Calculated properties

r²SCAN predicts that a Co2Ni(100) slab (space group #139) (film thickness 4.9 Å) has a vacuum work function of 4.5 eV.
HSE gives the (010) surface of BaMg5Pt2 (space group Immm) (12.2 Å film) a vacuum work function of 3.1 eV.
HISS predicts that an Ag3Al(11-20) slab (space group #187) (film thickness 5.8 Å) has a vacuum work function of 3.9 eV.
SOGGA gives an Y3Pt(100) slab (space group #62) (film thickness 10.5 Å) a vacuum work function of 2.7 eV.